Computed values

* Fe2P-type Pd2Ge, [0001]–[11-20] shear strain: +5.4%: HSE12 D(E) averaged from about 0.2 eV below to about 0.2 eV above E_F 0.174 states/eV per atom, ΔE vs. the undeformed cell 12.71 meV/atom, σ_shear 5.047 GPa
* AlHfSr2O6 (space group Fm-3m): PET-OMAD-S (machine-learned potential) cell volume per atom 12.2 Å³/atom
* TaTi3Ge2 (space group P-3m1): GGA-PBEsol (remark: without LO-TO splitting) ω_max(Γ) 306 1/cm
* half-Heusler MgCuSb (space group F-43m), on the lattice of MgRhSb: DFT-LDA (remark: without LO-TO splitting) ω_max(Γ) 215 1/cm
* Rh3HfB (space group Pm-3m): MACE-MPA-0 (machine-learned potential) heat of formation -0.80 eV per atom
* SrAg2S2 (space group P-3m1): TASK harmonic average of the effective mass of holes over crystal directions 0.513 m₀
* Mg2SrAsP (space group P3m1), 1/1 SL: r²SCAN isotropic average of the lattice thermal conductivity tensor at room temperature 6.829 W/mK, κ_lat ⊥ c at room temperature 7.468 W/mK, lattice thermal conductivity κ_L along c at room temperature 5.549 W/mK, lattice thermal conductivity (κ_xx + κ_yy + κ_zz)/3 at room temperature with one isotope per element 6.925 W/mK
* MoNbSeTe3 (space group P3m1), +3% biaxial strain parallel to (0001): rMGGAC (remark: doubtful: the run may have ended in a false, metastable or unconverged electronic or spin state) D(E) averaged from about 0.2 eV below to about 0.2 eV above E_F 0.609 states/eV per atom, maximum local spin moment 0.006 μB
* Ni4Co4AsP3 (space group I4mm), under an applied pressure of 5 GPa: r²SCAN D(E) averaged from about 0.4 eV below to about 0.4 eV above E_F 0.340 states/eV per atom
* Sc6InBi2S3 (space group C2/m), on the lattice of Sc6InGa2S3: DFT-LDA D(E) averaged from about 0.4 eV below to about 0.4 eV above E_F 0.594 states/eV per atom
* KB2BiO6 (space group R-3): SevenNet-l3i5 (machine-learned potential) bulk modulus K 45 GPa
* CdMgSi2P4 (space group I-4): WC (remark: doubtful: it includes the strain energy of another functional's geometry) excess enthalpy over a mechanical mixture of I-42d CdSiP2 and I-42d MgSiP2 -2.104 meV/atom
* LiCo2IO6 (space group R3): SevenNet-0 (machine-learned potential) (remark: doubtful: it relaxed to a cell whose proportions differ from the given one's by over 8%) single-crystal elastic constant C44 13.83 GPa, Poisson's ratio (Hill) 0.359, longitudinal sound speed in the polycrystalline material 4.570 km/s, v_t (polycrystal) 2.143 km/s, θ_D^el 322.6 K
* ZnAl3 (space group C2/m): BEEF-vdW D(E) averaged from about 0.2 eV below to about 0.2 eV above E_F 0.368 states/eV per atom, ⟨v_F⟩ 12.30 10⁵ m/s
* TiRu5 (space group Cmmm): HSE (remark: without LO-TO splitting) ω_max(Γ) 257 1/cm
* Cr3Ge (space group Pm-3n), -3% biaxial strain in the (001) plane: r²SCAN cell volume per atom 11.3 Å³/atom